First-principles data

compound; symmetry; system; method; result
orthorhombic GeSi11; Pmm2, No. 25; +3% uniaxial strain along [010], other dimensions held; GGA-PBEsol; "average distance from each atom to its closest neighbor 2.374 Å; shortest Ge nearest-neighbour distance 2.402 Å; largest Ge–ligand distance in the first coordination shell 2.440 Å"
cubic CoCuRh4O8; F-43m, No. 216; -0.75% uniaxial strain along [001]; GGA-PBEsol; "maximum atom-resolved spin moment 2.385 μ_B; elastic strain energy 0.214 meV/atom; longitudinal stress in uniaxial tension (+) or compression (−) -0.782 GPa"
cubic Cs2AuAsF6; Fm-3m, No. 225; -; GGA-PBEsol; cell volume per atom 18.5 Å³/atom
monoclinic TaSbO5; Pm, No. 6; +1.2% uniaxial strain along [010]; HSE06@PBE; theoretical smallest direct gap 3.095 eV